{"compound": "cesium lead bromide", "space_group": "I4/mcm", "system": "(110) in-plane biaxial strain of +1.6%", "method": "r2SCAN meta-GGA", "E_strained − E_unstrained [meV per atom]": 3.066, "average in-plane stress (tensile positive) [GPa]": 0.731}
{"compound": "GeLi₂S₄Zn", "space_group": "I4̄2m", "system": "fixed Li₂ZnGeSe₄ cell", "method": "DFT (PBEsol)", "static dielectric constant κ": 9.6}